Computed values

r2SCAN+rVV10 shifted to the HSE06 gap predicts that trigonal Rb₃CaPb₂Cl₉ [P3̄m1] has an onset of direct absorption at 1 per μm of 4.31 eV, a calculated onset above band gap of 0.09 eV, an onset of direct absorption at 10 per μm of 4.53 eV, a direct absorption at 589 nm of 0.00 per μm and an efficiency of an ideal solar cell 0.5 μm thick by direct absorption of 0.0 %.
r2SCAN shifted to the HSE06 gap predicts that YbB2O4Cl [P-1] has an onset of direct absorption at 1 per μm of 3.03 eV, a calculated onset above band gap of 0.01 eV, an onset of direct absorption at 10 per μm of 3.07 eV, a direct absorption at 589 nm of 0.00 per μm and an efficiency of an ideal solar cell 0.5 μm thick by direct absorption of 4.2 %.
r2SCAN shifted to the HSE06 gap predicts that monoclinic Cs₂Cu₃F₈ [C2/m] has an onset of direct absorption at 1 per μm of 5.29 eV, a calculated onset above band gap of 0.80 eV, an onset of direct absorption at 10 per μm of 5.32 eV, a direct absorption at 589 nm of 0.00 per μm and an efficiency of an ideal solar cell 0.5 μm thick by direct absorption of 0.0 %.
r2SCAN+U shifted to the HSE06 gap gives monoclinic FeAlO(PO₄) [P2₁/c] an onset of direct absorption at 1 per μm of 4.54 eV, a calculated onset above band gap of 0.60 eV, an onset of direct absorption at 10 per μm of 6.95 eV, a direct absorption at 589 nm of 0.00 per μm and an efficiency of an ideal solar cell 0.5 μm thick by direct absorption of 0.0 %.
r2SCAN+rVV10 shifted to the HSE06 gap predicts that triclinic C₈H₁₂ClN₃O [P1̄] has an onset of direct absorption at 1 per μm of 4.73 eV, a calculated onset above band gap of 0.08 eV, an onset of direct absorption at 10 per μm of 4.75 eV, a direct absorption at 589 nm of 0.00 per μm and an efficiency of an ideal solar cell 0.5 μm thick by direct absorption of 0.0 %.
r2SCAN+U shifted to the HSE06 gap predicts that triclinic MnNb₄O₁₂ [P1] has an onset of direct absorption at 1 per μm of 3.68 eV, a calculated onset above band gap of 0.25 eV, an onset of direct absorption at 10 per μm of 4.27 eV, a direct absorption at 589 nm of 0.00 per μm and an efficiency of an ideal solar cell 0.5 μm thick by direct absorption of 0.7 %.
r2SCAN shifted to the HSE06 gap predicts that monoclinic Li₄VO₄F [Cc] has an onset of direct absorption at 1 per μm of 5.82 eV, a calculated onset above band gap of 0.08 eV, an onset of direct absorption at 10 per μm of 5.85 eV, a direct absorption at 589 nm of 0.00 per μm and an efficiency of an ideal solar cell 0.5 μm thick by direct absorption of 0.0 %.
r2SCAN+rVV10 shifted to the HSE06 gap predicts that orthorhombic NaLiPbBr₄ [Imma] has an onset of direct absorption at 1 per μm of 4.29 eV, a calculated onset above band gap of 0.27 eV, an onset of direct absorption at 10 per μm of 4.50 eV, a direct absorption at 589 nm of 0.00 per μm and an efficiency of an ideal solar cell 0.5 μm thick by direct absorption of 0.0 %.
r2SCAN shifted to the HSE06 gap predicts that tetragonal YBiV₂O₈ [I4̄m2] has an onset of direct absorption at 1 per μm of 4.39 eV, a calculated onset above band gap of 0.33 eV, an onset of direct absorption at 10 per μm of 4.41 eV, a direct absorption at 589 nm of 0.00 per μm and an efficiency of an ideal solar cell 0.5 μm thick by direct absorption of 0.0 %.
r2SCAN shifted to the HSE06 gap + SOC gives CsLiTeBr6 [P312] an onset of direct absorption at 1 per μm of 2.99 eV, a calculated onset above band gap of 0.04 eV, an onset of direct absorption at 10 per μm of 3.01 eV, a direct absorption at 589 nm of 0.00 per μm and an efficiency of an ideal solar cell 0.5 μm thick by direct absorption of 4.7 %.
r2SCAN shifted to the HSE06 gap predicts that monoclinic strontium metavanadate (SrV₂O₆) [C2/m] has an onset of direct absorption at 1 per μm of 4.16 eV, a calculated onset above band gap of 0.16 eV, an onset of direct absorption at 10 per μm of 4.35 eV, a direct absorption at 589 nm of 0.00 per μm and an efficiency of an ideal solar cell 0.5 μm thick by direct absorption of 0.0 %.
r2SCAN+rVV10 shifted to the HSE06 gap predicts that SrCd5Cl12 [C2/m] has an onset of direct absorption at 1 per μm of 5.16 eV, a calculated onset above band gap of 0.17 eV, an onset of direct absorption at 10 per μm of 5.92 eV, a direct absorption at 589 nm of 0.00 per μm and an efficiency of an ideal solar cell 0.5 μm thick by direct absorption of 0.0 %.
r2SCAN+rVV10 shifted to the HSE06 gap predicts that triclinic C₂₄H₁₆CoN₁₀Se₂ [P1̄] has an onset of direct absorption at 1 per μm of 3.32 eV, a calculated onset above band gap of 0.45 eV, an onset of direct absorption at 10 per μm of 3.38 eV, a direct absorption at 589 nm of 0.00 per μm and an efficiency of an ideal solar cell 0.5 μm thick by direct absorption of 2.4 %.
r2SCAN shifted to the HSE06 gap predicts that CaCdSiO4 [Pnma] has an onset of direct absorption at 1 per μm of 5.41 eV, a calculated onset above band gap of 1.20 eV, an onset of direct absorption at 10 per μm of 6.09 eV, a direct absorption at 589 nm of 0.00 per μm and an efficiency of an ideal solar cell 0.5 μm thick by direct absorption of 0.0 %.
r2SCAN shifted to the HSE06 gap predicts that rhombohedral Y₄Ti₃SnO₁₄ [R3̄m] has an onset of direct absorption at 1 per μm of 4.79 eV, a calculated onset above band gap of 0.02 eV, an onset of direct absorption at 10 per μm of 4.92 eV, a direct absorption at 589 nm of 0.00 per μm and an efficiency of an ideal solar cell 0.5 μm thick by direct absorption of 0.0 %.
r2SCAN+U shifted to the HSE06 gap gives TlCeSn2Br8 [P2/m] an onset of direct absorption at 1 per μm of 3.77 eV, a calculated onset above band gap of 0.67 eV, an onset of direct absorption at 10 per μm of 4.38 eV, a direct absorption at 589 nm of 0.00 per μm and an efficiency of an ideal solar cell 0.5 μm thick by direct absorption of 0.4 %.
r2SCAN+rVV10 shifted to the HSE06 gap gives monoclinic RbK₃In₂Cl₆ [C2/m] an onset of direct absorption at 1 per μm of 4.27 eV, a calculated onset above band gap of 0.07 eV, an onset of direct absorption at 10 per μm of 4.43 eV, a direct absorption at 589 nm of 0.00 per μm and an efficiency of an ideal solar cell 0.5 μm thick by direct absorption of 0.0 %.
r2SCAN shifted to the HSE06 gap + SOC gives orthorhombic KPaUO₆ [Imma] an onset of direct absorption at 1 per μm of 3.63 eV, a calculated onset above band gap of 0.16 eV, an onset of direct absorption at 10 per μm of 4.49 eV, a direct absorption at 589 nm of 0.00 per μm and an efficiency of an ideal solar cell 0.5 μm thick by direct absorption of 0.7 %.
r2SCAN+rVV10 shifted to the HSE06 gap gives rhombohedral CsLi₂HoI₆ [R3̄] (remark: 4f levels left out) an onset of direct absorption at 1 per μm of 4.59 eV, a calculated onset above band gap of 0.23 eV, an onset of direct absorption at 10 per μm of 4.70 eV, a direct absorption at 589 nm of 0.00 per μm and an efficiency of an ideal solar cell 0.5 μm thick by direct absorption of 0.0 %.
r2SCAN+U shifted to the HSE06 gap gives monoclinic Sr₂VF₆ [P2₁/c] an onset of direct absorption at 1 per μm of 5.16 eV, a calculated onset above band gap of 1.35 eV, an onset of direct absorption at 10 per μm of 9.67 eV, a direct absorption at 589 nm of 0.00 per μm and an efficiency of an ideal solar cell 0.5 μm thick by direct absorption of 0.0 %.
r2SCAN shifted to the HSE06 gap predicts that trigonal YNiIO₆ [P312] has an onset of direct absorption at 1 per μm of 4.35 eV, a calculated onset above band gap of 0.45 eV, an onset of direct absorption at 10 per μm of 4.53 eV, a direct absorption at 589 nm of 0.00 per μm and an efficiency of an ideal solar cell 0.5 μm thick by direct absorption of 0.0 %.
r2SCAN shifted to the HSE06 gap predicts that orthorhombic K₂PbF₄ [Pbam] has an onset of direct absorption at 1 per μm of 5.77 eV, a calculated onset above band gap of 0.68 eV, an onset of direct absorption at 10 per μm of 5.87 eV, a direct absorption at 589 nm of 0.00 per μm and an efficiency of an ideal solar cell 0.5 μm thick by direct absorption of 0.0 %.
r2SCAN+U shifted to the HSE06 gap predicts that tetragonal PtCrSbO₆ [P4₂nm] has an onset of direct absorption at 1 per μm of 3.40 eV, a calculated onset above band gap of 0.50 eV, an onset of direct absorption at 10 per μm of 4.25 eV, a direct absorption at 589 nm of 0.00 per μm and an efficiency of an ideal solar cell 0.5 μm thick by direct absorption of 2.3 %.
r2SCAN+rVV10 shifted to the HSE06 gap gives monoclinic CsTl₃In₂Cl₆ [C2/m] an onset of direct absorption at 1 per μm of 3.10 eV, a calculated onset above band gap of 0.02 eV, an onset of direct absorption at 10 per μm of 3.77 eV, a direct absorption at 589 nm of 0.00 per μm and an efficiency of an ideal solar cell 0.5 μm thick by direct absorption of 3.5 %.
r2SCAN shifted to the HSE06 gap gives monoclinic Na₄AlSbO₆ [C2] an onset of direct absorption at 1 per μm of 5.20 eV, a calculated onset above band gap of 0.12 eV, an onset of direct absorption at 10 per μm of 5.60 eV, a direct absorption at 589 nm of 0.00 per μm and an efficiency of an ideal solar cell 0.5 μm thick by direct absorption of 0.0 %.
r2SCAN shifted to the HSE06 gap gives triclinic CsAgBiF₆ [P1] an onset of direct absorption at 1 per μm of 2.90 eV, a calculated onset above band gap of 0.05 eV, an onset of direct absorption at 10 per μm of 3.51 eV, a direct absorption at 589 nm of 0.00 per μm and an efficiency of an ideal solar cell 0.5 μm thick by direct absorption of 2.2 %.
r2SCAN+rVV10 shifted to the HSE06 gap gives monoclinic C₈H₁₀N₈O₄Zn₂ [C2/c] an onset of direct absorption at 1 per μm of 5.38 eV, a calculated onset above band gap of 0.00 eV, an onset of direct absorption at 10 per μm of 5.48 eV, a direct absorption at 589 nm of 0.00 per μm and an efficiency of an ideal solar cell 0.5 μm thick by direct absorption of 0.0 %.
r2SCAN+rVV10 shifted to the HSE06 gap gives TmInSnBr6 [P312] (remark: 4f levels left out) an onset of direct absorption at 1 per μm of 3.58 eV, a calculated onset above band gap of 0.10 eV, an onset of direct absorption at 10 per μm of 3.98 eV, a direct absorption at 589 nm of 0.00 per μm and an efficiency of an ideal solar cell 0.5 μm thick by direct absorption of 0.9 %.
r2SCAN shifted to the HSE06 gap predicts that orthorhombic K₂FeC₄O₄ [Fddd] has an onset of direct absorption at 1 per μm of 4.69 eV, a calculated onset above band gap of 0.05 eV, an onset of direct absorption at 10 per μm of 4.71 eV, a direct absorption at 589 nm of 0.00 per μm and an efficiency of an ideal solar cell 0.5 μm thick by direct absorption of 0.0 %.
r2SCAN shifted to the HSE06 gap predicts that triclinic LAO (LaAlO₃) [P1̄] has an onset of direct absorption at 1 per μm of 6.18 eV, a calculated onset above band gap of 0.16 eV, an onset of direct absorption at 10 per μm of 6.50 eV, a direct absorption at 589 nm of 0.00 per μm and an efficiency of an ideal solar cell 0.5 μm thick by direct absorption of 0.0 %.
r2SCAN+rVV10 shifted to the HSE06 gap gives CsNaB2Br8 [P-3] an onset of direct absorption at 1 per μm of 6.06 eV, a calculated onset above band gap of 0.11 eV, an onset of direct absorption at 10 per μm of 6.30 eV, a direct absorption at 589 nm of 0.00 per μm and an efficiency of an ideal solar cell 0.5 μm thick by direct absorption of 0.0 %.
r2SCAN+rVV10 shifted to the HSE06 gap predicts that monoclinic K₃Sm₂ErS₆ [C2/m] (remark: 4f levels left out) has an onset of direct absorption at 1 per μm of 3.78 eV, a calculated onset above band gap of 0.61 eV, an onset of direct absorption at 10 per μm of 3.88 eV, a direct absorption at 589 nm of 0.00 per μm and an efficiency of an ideal solar cell 0.5 μm thick by direct absorption of 0.3 %.